| Compound | Symmetry | System | Method | Result |
|---|---|---|---|---|
| wurtzite CdS | - | Pt-for-Cd substitution | r2SCAN+rVV10 | Bader charge of the Pt atom in charge state 0 0.33 e; Bader charge of the Pt atom in charge state -1 0.06 e |
| Si$_{2}$CN$_{4}$ | #41 | Pt interstitial | DFT (r2SCAN) | Bader charge of the Pt atom in charge state +2 0.78 e; Bader charge of the Pt atom in charge state 0 0.17 e; Bader charge of the Pt atom in charge state -2 0.22 e; Bader charge of the Pt atom in charge state -3 0.06 e |